Computed values

Task: estimate the r2SCAN meta-GGA result for an In atom (neighbours O at 2.12, 2.15, 2.16, 2.20 and 2.28 Å; nearest metal Ga at 3.19 Å; 2.05 Å from the defect) at an O vacancy (charge +1; the missing O was bonded to 3 In; nearest metals In at 1.9 Å, In at 2.0 Å, In at 2.2 Å, Zn at 3.1 Å and In at 3.2 Å) in InGaZnO$_{4}$ in the amorphous phase (remark: a learned potential made the glass; it may ionize in a larger cell; this form is never the stable one in HSE06).
Answer: net s spin on the atom (in its PAW sphere) 0.011 electrons, net p spin on the atom (in its PAW sphere) 0.008 electrons and net d spin on the atom (in its PAW sphere) 0.006 electrons